DFT results

According to r2SCAN+rVV10, RhVS3 (space group R3m) has a magnetic moment of 0.2 μB/atom.
At the DFT (r2SCAN) level, VMo3N4 (space group P-6m2) shows a calculated band gap of 0.0 eV.
According to r2SCAN+rVV10, tetragonal NaCuIn$_2$Te$_4$ (space group #82) has a formation energy of -0.5 eV/atom.
At the DFT (r2SCAN) level, monoclinic CaNiSnN$_2$ (space group #11) shows a density of 6.43 g/cm³, an energy above competing phases of 81 meV/atom, a cohesive energy of 4.35 eV/atom and a states at Fermi level of 0.24 per eV per atom.
At the DFT (r2SCAN) level, cubic Ti$_4$CoIr (space group #216) shows a calculated band gap of 0.2 eV.
At the DFT (r2SCAN) level, the (151) surface of Lu2NiIn2Sn4 (space group Cmmm) (no spin) shows a surface energy of 0.9 J/m2.
At the HSE06 fit to orders, Monte Carlo level, monoclinic Fe$_2$TcO$_5$ (space group #15) (remark: classical, and 834 K with the quantum factor) shows a Néel temperature by the fit to orders in HSE06 of 556 K.
At the r2SCAN+rVV10 level, PtV2Te3 (space group P21/m) shows a magnetic moment of 0.0 μB/atom.